Simulation summary

## Ti6PtGa (Pm-3), (111) surface
r²SCAN results
workfunction: 3.62 eV

## IrSi2 (Fm-3m, No. 225), (331) face
r²SCAN results
workfunction: 4.94 eV

## GdGaSn2 (P4/mmm, No. 123), (112) face
r²SCAN results
workfunction: 3.79 eV

## Ti4ZnGa5 (P4/m, No. 83), (211) face
r²SCAN results
workfunction: 4.38 eV

## Zr2TiC2 (C2/m), (10-1) surface
r²SCAN results
workfunction: 3.38 eV

## DyPt2Si2 (I4/mmm, No. 139), (112) face
r²SCAN results
workfunction: 4.41 eV

## Mn3Pd5 (Cmmm, No. 65), (221) face
r²SCAN results
workfunction: 4.57 eV

## δ′-dititanium nitride, (001) face
r²SCAN results
workfunction: 3.59 eV